DFT results

At the r2SCAN shifted to the HSE06 gap + SOC level, orthorhombic NaBi3O4Br2 (Amm2) shows an onset of direct absorption at 1 per μm of 3.52 eV, a calculated onset above band gap of 0.79 eV, an onset of direct absorption at 10 per μm of 3.77 eV, a direct absorption at 589 nm of 0.00 per μm and an efficiency of an ideal solar cell 0.5 μm thick by direct absorption of 0.9 %.
According to r2SCAN+rVV10 shifted to the HSE06 gap, monoclinic C8H14B2F8N2 (P2_1/c) has an onset of direct absorption at 1 per μm of 4.59 eV, a calculated onset above band gap of 0.00 eV, an onset of direct absorption at 10 per μm of 4.62 eV, a direct absorption at 589 nm of 0.00 per μm and an efficiency of an ideal solar cell 0.5 μm thick by direct absorption of 0.0 %.
At the r2SCAN+rVV10 shifted to the HSE06 gap level, orthorhombic Pb6O4(BO3)(NO3) (Pmmn) shows an onset of direct absorption at 1 per μm of 4.00 eV, a calculated onset above band gap of 0.82 eV, an onset of direct absorption at 10 per μm of 4.49 eV, a direct absorption at 589 nm of 0.00 per μm and an efficiency of an ideal solar cell 0.5 μm thick by direct absorption of 0.4 %.
According to r2SCAN shifted to the HSE06 gap + SOC, rhombohedral CsAtCl2 (R-3m) has an onset of direct absorption at 1 per μm of 3.00 eV, a calculated onset above band gap of 0.31 eV, an onset of direct absorption at 10 per μm of 5.33 eV, a direct absorption at 589 nm of 0.00 per μm and an efficiency of an ideal solar cell 0.5 μm thick by direct absorption of 4.0 %.